Task: estimate the RPBE//r2SCAN+rVV10 result for the ligand transfer F* + Hacac → acac* + HF, which hands acac to a top Al atom (originally bonded to 6 F) on α-AlF3(01-12) at its sixfold site (1.92 nm² cell) (remark: r2SCAN+rVV10 missed its lab check on barriers; a lower path may exist; the barrier may be largely the molecule's release from another site).
Answer: intrinsic barrier from the adsorbed state 2.39 eV, ΔETS (relative to the separated reactants) 1.41 eV and reverse barrier from the adsorbed products 2.03 eV

Q: What does HSE06 ΔSCF on r2SCAN+rVV10 geometries give for a Hf atom (in BCl3HHfO2; bonded to 2 O and 3 Cl, and to O of the surface) of the adsorbed product of the step B-O-H* + HfCl4 → B-O-HfCl3* + HCl (earlier: BCl3 binds at O-H and loses Cl as HCl, then H2O replaces the grafted group's Cl with OH, releasing HCl (twice)) on α-cristobalite SiO2(101) slab with single (Q3) silanols at a coverage of 4.9 nm⁻² (coverage 0.61 per nm²) (remark: not checked against measurements; the product may have lower forms; less sure for a transition metal in a compound)?
A: The Hf 4f7/2 BE shift from Hf with 4 bonded Cl neighbors in HfCl4 vapor is -1.28 eV.

Task: estimate the r2SCAN result for a free-standing 0.63 nm thick (110) film of RuAl (Pm-3m) (3 atomic layers).
Answer: relaxed d_1,2 (top layer = 1) 2.084 Å and relaxed d_2,3 (top layer = 1) 2.084 Å

Task: estimate the r2SCAN result for C off-centre on a vacant Ni site in NiAl (Pm-3m) (CsCl type structure, 108-site supercell) (remark: the lone C has another site of nearly the same energy).
Answer: middle eigenvalue of the elastic dipole Pij 2.2 eV and max. elastic dipole eigenvalue P_max 3.6 eV

Task: estimate the r2SCAN result for a Zn atom (bonded to 4 O; 2.66 Å from the defect) at an O vacancy (charge +2; the missing O was bonded to 1 In and 3 Zn; nearest metals Zn at 2.1 Å, In at 2.2 Å, Zn at 2.7 Å, Zn at 2.8 Å and Ga at 3.3 Å) in amorphous InGaZnO4 of low density (5.53 g/cm³) (remark: not checked against measurements; a learned potential made the glass; without the cell's charged background, about 0.2 eV higher per unit of positive charge; with the core hole its sign may differ).
Answer: initial-state Zn 1s core-level shift (CLS) from the mean Zn binding energy in the defect-free film 0.50 eV and initial-state Zn 1s core-level shift (CLS) from the same atom's binding energy in the pristine structure 0.54 eV

Task: estimate the B2GP-PLYP-D3(BJ)//ωB97X-D3(BJ) result for the gas-phase ion-pair formation e⁻ + SiH(NHMe) → Si(NHMe)⁺ + H⁻ + e⁻ (remark: not checked against measurements).
Answer: thermodynamic threshold (T = 0 K) 9.20 eV

Q: What does ωB97M-V//ωB97X-D3(BJ) give for the gas-phase dissociative electron attachment e⁻ + AlH(SMe) → AlH + SMe⁻ (remark: not checked against measurements)?
A: The thermodynamic threshold (T = 0 K) is 0.43 eV.

Task: estimate the r2SCAN-D4/SMD//B3LYP-D4 with no outer waters result for the formation of [CoCl6]³⁻ and H2O from [CoCl5(H2O)]²⁻ and Cl⁻ in aqueous solution (remark: the same calculation in ωB97M-V/SMD missed its lab check; the method's mean absolute error on like measurements is 8.8 log units; a closed shell was kept, though an open one is lower; a species may have a lower form).
Answer: lg K for complex formation at 25 °C -6.3

Q: What does a collision-limit estimate on CCSD(T)//PBE0-D3(BJ) give for the gas-phase reaction InMe3(OH2) → InMe3 + H2O (remark: not checked against measurements; at the collision or kT/h limit)?
A: The log10 of an upper bound on the high-pressure rate constant in s⁻¹ at 400 °C is 13.1.

Q: What does HSE06 give for an O vacancy with added F near the interface of La-doped HfO2/SiO2 on Si(001) (0.2 Å into the amorphous HfO2 from interface 2, the first interface of SiO2 with HfO2) (remark: one site in one model)?
A: The net spin moment of the cell at charge +1 is 0.00 μ_B, the minimum bond length at the F atom (F–Si bond), charge state +1 is 1.66 Å and the IAO atomic charge of F for the defect in charge state +1 is -0.48 e.

Task: estimate the HSE06-D3(BJ)//r2SCAN+rVV10 result for an inhibitor layer of ethanol (bound by EtOH + OH* → C2H5O* + H2O) on a-TiO2 (4.1 OH/nm²) (1.46 nm² cell) (remark: r2SCAN+rVV10 missed its lab check on layers' densities and losses; one patch of a glass that a learned potential made; sensitive to the site).
Answer: reaction energy per added molecule from 0 to 0.7 per nm² -0.46 eV, reaction energy per added molecule from 0.7 to 1.4 per nm² -0.39 eV, reaction energy per added molecule from 1.4 to 2 per nm² -0.24 eV, reaction energy per added molecule from 2 to 2.7 per nm² -0.02 eV, reaction energy per added molecule from 2.7 to 3.4 per nm² -0.03 eV and reaction energy per added molecule from 3.4 to 4.1 per nm² 0.11 eV

Task: estimate the DD-RSH-CAM result for a substitutional Er impurity at the Ga site in zinc-blende GaSb (F-43m).
Answer: nearest-neighbor Er-Sb distance (charge state 0) 2.91 Å and magnitude of the Er displacement from its lattice site for defect charge 0 2.27 Å